Si-Si bond oxidation by peracetic acid in water (Si cluster model Si(OH)3-SiF3), 3 additional explicit water molecules, 1 M etchant, stepwise oxidation by PBE0-D3(BJ)/SMD//B3LYP-D4 (remark: this method missed its lab check; the change with temperature is unreliable) → log10(k_Eyring/s⁻¹) per bond at 80 °C with 1 mol/L etchant 8.1
second intermediate in the aqueous cleavage of the Ti-O bond of TiF3-OSi(OH)3 (a cluster model of a silicate of Ti) by HF, 3 further explicit waters, etchant at 1 mol/L, a path on which the metal first binds the new group; at this point: with the bond whole and a new group other than water on the metal by B3LYP-D4/C-PCM → Ti(central)–O(leaving) bond length 2.182 Å